DFT results

Fe<sub>8</sub>Ga (space group I4/mmm) / MACE-MPA-0 (machine-learned potential) (remark: without LO-TO splitting) / maximum zone-center phonon frequency (no LO-TO splitting): 246 cm⁻¹
YRh2Sn (space group I4/mmm) / MACE-MPA-0 (machine-learned potential) (remark: doubtful: it relaxed to a cell whose proportions differ from the given one's by over 8%; without LO-TO splitting) / maximum zone-center phonon frequency (no LO-TO splitting): 180 cm⁻¹
AuCu<sub>2</sub>Zn (space group Pmmm) / PET-OMat-S (machine-learned potential) (remark: without LO-TO splitting) / maximum zone-center phonon frequency (no LO-TO splitting): 199 cm⁻¹
ScHfTaO<sub>6</sub> (space group P4<sub>2</sub>nm) / MACE-MPA-0 (machine-learned potential) (remark: without LO-TO splitting) / maximum zone-center phonon frequency (no LO-TO splitting): 797 cm⁻¹